[PBEsol] calcium arsenide (CaAs₂) [P2₁/m] (remark: without LO-TO splitting): top zone-centre optical mode = 242 cm-1
[rigid-ion Morse (force field)] Mg₄SnSiO₈ [F4̄3m] (remark: without LO-TO splitting): top zone-centre optical mode = 894 cm-1
[vdW-DF2] strontium silver selenide (SrAg₂Se₂) [P3̄m1] (remark: without LO-TO splitting): top zone-centre optical mode = 143 cm-1
[PET-OMAD-S (machine-learned potential)] Rh-Pd-Cu-Al compound RhPdCuAl [F4̄3m], ε_biax = +3% in the (111) plane, all other strains zero (remark: without LO-TO splitting): top zone-centre optical mode = 281 cm-1
[rVV10] calcium aluminum selenide (Ca₂Al₂Se₅) [P3̄m1] (remark: without LO-TO splitting): top zone-centre optical mode = 444 cm-1
[PBEsol] Ta-Mo-W compound Ta₁₀MoW [C2/m] (remark: without LO-TO splitting): top zone-centre optical mode = 201 cm-1
[PBEsol] lead tin selenide (PbSnSe₂) [P4/mmm], -1.6% equibiaxial strain in (001) (remark: without LO-TO splitting): top zone-centre optical mode = 105 cm-1
[HSE06] Nb-Co-Al compound NbCo₄Al [F4̄3m] (remark: without LO-TO splitting): top zone-centre optical mode = 398 cm-1